optB86b-vdW predicts that antiperovskite Sr₃SnO in Pm3̄m has a Hill shear modulus of 39.31 GPa, a Young's modulus (Voigt–Reuss–Hill average) of 92.94 GPa, an elastic modulus C11 of 98.45 GPa, an elastic modulus C12 of 23.87 GPa and an elastic modulus C44 of 40.72 GPa.